Simulation summary

## Sr₃(BO₃)P (P6₃/mmc, No. 194), at 600 kelvin
r2SCAN results
κph: 1.6 W/m-K
isotopically pure lattice thermal conductivity: 1.6 W/m-K
lattice thermal conductivity at a grain size of 100 nm: 1.3 W/m-K
phonon thermal diffusivity Dph: 0.80 mm²/s
isochoric heat capacity Cv: 1.97 MJ/(m³ K)
anharmonic phonon linewidth as a percentage of phonon frequency (weighted by heat capacity): 5.2

## gallium aluminum selenide (Ga₃AlSe₄) (P6₃mc, No. 186), at 300 kelvin
r²SCAN+rVV10 results
κph: 17 W/m-K
isotopically pure lattice thermal conductivity: 19 W/m-K
lattice thermal conductivity at a grain size of 100 nm: 8.4 W/m-K
phonon thermal diffusivity Dph: 11 mm²/s
isochoric heat capacity Cv: 1.56 MJ/(m³ K)
anharmonic phonon linewidth as a percentage of phonon frequency (weighted by heat capacity): 0.68

## lanthanum yttrium gallium oxide (La₃Y₂Ga₃O₁₂) (Ia3̄d, No. 230), at 300 kelvin
r2SCAN results
κph: 4.4 W/m-K
isotopically pure lattice thermal conductivity: 4.8 W/m-K
lattice thermal conductivity at a grain size of 100 nm: 2.8 W/m-K
phonon thermal diffusivity Dph: 1.9 mm²/s
isochoric heat capacity Cv: 2.35 MJ/(m³ K)
anharmonic phonon linewidth as a percentage of phonon frequency (weighted by heat capacity): 1.8

## Ag₂Mg₂TeO₆ (C2/m, No. 12), at 300 kelvin
r2SCAN results
κph ∥ a: 9.6 W/m-K
LTC along the b-axis: 9.5 W/m-K
lattice thermal conductivity along the c axis: 17 W/m-K

## magnesium indium fluoride (MgIn₂F₈) (C2/m, No. 12), at 300 kelvin
r2SCAN results
κph ∥ a: 6.7 W/m-K
LTC along the b-axis: 4.0 W/m-K
lattice thermal conductivity along the c axis: 3.8 W/m-K

## YZnSbO (P4/nmm, No. 129), at 300 kelvin
r2SCAN results
κph ∥ a: 3.3 W/m-K
LTC along the b-axis: 3.3 W/m-K
lattice thermal conductivity along the c axis: 1.6 W/m-K

## defect chalcopyrite HgGa₂Te₄ (I4̄, No. 82), at 300 kelvin
r²SCAN+rVV10 results
κph: 1.9 W/m-K
isotopically pure lattice thermal conductivity: 1.9 W/m-K
lattice thermal conductivity at a grain size of 100 nm: 1.1 W/m-K
phonon thermal diffusivity Dph: 1.5 mm²/s
isochoric heat capacity Cv: 1.26 MJ/(m³ K)
anharmonic phonon linewidth as a percentage of phonon frequency (weighted by heat capacity): 1.4

## silver scandium aluminum selenide (Ag₂ScAlSe₄) (Pmn2₁, No. 31), at 300 kelvin
r²SCAN+rVV10 results
κph: 0.40 W/m-K
isotopically pure lattice thermal conductivity: 0.40 W/m-K
lattice thermal conductivity at a grain size of 100 nm: 0.37 W/m-K
phonon thermal diffusivity Dph: 0.26 mm²/s
isochoric heat capacity Cv: 1.52 MJ/(m³ K)
anharmonic phonon linewidth as a percentage of phonon frequency (weighted by heat capacity): 7.5

## barium manganese oxide (Ba₃Mn₂O₈) (R3̄m, No. 166), at 300 kelvin
r²SCAN+U results
κph: 0.99 W/m-K
isotopically pure lattice thermal conductivity: 0.99 W/m-K
lattice thermal conductivity at a grain size of 100 nm: 0.91 W/m-K
phonon thermal diffusivity Dph: 0.47 mm²/s
isochoric heat capacity Cv: 2.12 MJ/(m³ K)
anharmonic phonon linewidth as a percentage of phonon frequency (weighted by heat capacity): 7.2

## SrSF (Cmce, No. 64), at 300 kelvin
r2SCAN results
κph: 3.6 W/m-K
isotopically pure lattice thermal conductivity: 3.6 W/m-K
lattice thermal conductivity at a grain size of 100 nm: 2.6 W/m-K
phonon thermal diffusivity Dph: 1.9 mm²/s
isochoric heat capacity Cv: 1.89 MJ/(m³ K)
anharmonic phonon linewidth as a percentage of phonon frequency (weighted by heat capacity): 2.2

## Ba₂CoSi₂O₇ (C2/c, No. 15), at 300 kelvin
r²SCAN+U results
κph ∥ a: 3.2 W/m-K
LTC along the b-axis: 2.5 W/m-K
lattice thermal conductivity along the c axis: 3.2 W/m-K

## intermetallic Nb₃Rh (Pm3̄n, No. 223), at 600 kelvin
r2SCAN results
remark: metallic, and in good metals electrons carry most of the heat; by r2SCAN, their part is 23 W/(m K) at 300 K; the lattice part leaves out scattering by electrons, so may be too high
κph: 17 W/m-K
isotopically pure lattice thermal conductivity: 17 W/m-K
lattice thermal conductivity at a grain size of 100 nm: 12 W/m-K
phonon thermal diffusivity Dph: 7.0 mm²/s
isochoric heat capacity Cv: 2.39 MJ/(m³ K)
anharmonic phonon linewidth as a percentage of phonon frequency (weighted by heat capacity): 0.52

## indium rhodium fluoride (InRhF₆) (R3̄, No. 148), at 300 kelvin
r2SCAN results
κph: 8.4 W/m-K
isotopically pure lattice thermal conductivity: 8.4 W/m-K
lattice thermal conductivity at a grain size of 100 nm: 5.9 W/m-K
phonon thermal diffusivity Dph: 3.2 mm²/s
isochoric heat capacity Cv: 2.61 MJ/(m³ K)
anharmonic phonon linewidth as a percentage of phonon frequency (weighted by heat capacity): 2.8

## niobium phosphide (NbP) (I4₁md, No. 109), at 600 kelvin
r2SCAN results
remark: metallic, and in good metals electrons carry most of the heat; the lattice part leaves out scattering by electrons, so may be too high
κph: 24 W/m-K
isotopically pure lattice thermal conductivity: 24 W/m-K
lattice thermal conductivity at a grain size of 100 nm: 14 W/m-K
phonon thermal diffusivity Dph: 9.4 mm²/s
isochoric heat capacity Cv: 2.50 MJ/(m³ K)
anharmonic phonon linewidth as a percentage of phonon frequency (weighted by heat capacity): 0.53

## orthorhombic MgSiO₃ perovskite, at 300 kelvin
r2SCAN results
κph: 16 W/m-K
isotopically pure lattice thermal conductivity: 16 W/m-K
lattice thermal conductivity at a grain size of 100 nm: 10 W/m-K
phonon thermal diffusivity Dph: 4.7 mm²/s
isochoric heat capacity Cv: 3.30 MJ/(m³ K)
anharmonic phonon linewidth as a percentage of phonon frequency (weighted by heat capacity): 1.2
experiment: thermal conductivity 5.1 W/(m K) (perovskite, polycrystal, 298 K, thermal diffusivity)

## Sr3V(BO3)3 (R-3), at 600 K
r²SCAN+U results
κph ∥ a: 1.3 W/m-K
LTC along the b-axis: 1.3 W/m-K
lattice thermal conductivity along the c axis: 1.9 W/m-K